DFT results

InAlBi2 (space group R3m); PBE+D3; stiffness matrix element C44 16.41 GPa; Poisson's ratio (Voigt–Reuss–Hill average) 0.297; aggregate compressional wave velocity V$_P$ 3.118 km/s; S-wave velocity of the polycrystalline material 1.676 km/s; Debye temperature Θ$_D$ from the average sound velocity 168.7 K
InGa2As3 (space group P63mc); DFT-r2SCAN; calculated lowest direct bandgap 0.295 eV